Calculated properties

[hybrid DFT (HSE06)] O-site N dopant in a-InGaZnO₄ (3 K/ps quench), where the removed O had bonds to Ga (1.88 Å), Zn (2.02 and 2.10 Å) and In (2.29 Å) (remark: a learned potential made the glass; not checked against measurements, and a related check on crystals missed; the RPA puts such levels lower in energy; one site in one model; includes a lasting rearrangement of the glass): transition level below conduction band (+1/-1) = 0.53 eV